Calculated properties

At the PET-OMat-S (machine-learned potential) level, MnCo2Ga3 [No. 123] (-3.6% biaxial strain in the (110) plane, other dimensions held) shows a strain energy of 36.33 meV/atom and an average of the two in-plane principal stresses (tension taken as positive) of -14.22 GPa.
At the MS-B86bl level, Ba2YZrO6 [No. 12] (remark: doubtful: it includes the strain energy of another functional's geometry) shows a ΔE_f of -2.94 eV atom⁻¹.
According to MACE-MPA-0 (machine-learned potential), CuGaSnTe4 [No. 82] has a bulk modulus B_0 of 28 GPa.
According to TM, ScGaAlN3 [P3m1] (-0.75% biaxial strain in the (0001) plane) has a strain energy of 2.239 meV/atom and an average of the two in-plane principal stresses (tension taken as positive) of -4.636 GPa.